Computed values

Compound; Symmetry; Theory; Remark; Enthalpy of formation [eV per atom]
CsScS2; P63/mmc, No. 194; r²SCAN; -; -2.0
Mo6NiRh; Pm-3, No. 200; HSE06; -; 0.1
ordered ZrSe0.5Te1.5; P-3m1, No. 164; HSE06+D3(BJ); doubtful: it includes the strain energy of another functional's geometry; -1.1
Ni2AuCu; I-4m2, No. 119; HSE06; doubtful: it includes the strain energy of another functional's geometry; 0.0
WHfS4; C2/m, No. 12; HSE06; doubtful: it includes the strain energy of another functional's geometry; -1.0
ZrNbN2; P63mc, No. 186; r²SCAN+SOC; -; -1.5
Zr4HF3; I-42m, No. 121; SevenNet-0 (machine-learned potential); doubtful: it relaxed to a cell whose proportions differ from the given one's by over 8%; -1.5
SnZnGe2O6; C2/c, No. 15; HSE06; doubtful: it includes the strain energy of another functional's geometry; -1.5
BaAgF6; C2/m, No. 12; r²SCAN; -; -2.2
RbAgI2; I-4m2, No. 119; HSE06; -; -1.1
Pt2AuAg3; P-3m1, No. 164; r²SCAN; -; -0.1
HgSbAs; R3m, No. 160; HSE06; doubtful: it includes the strain energy of another functional's geometry; 0.1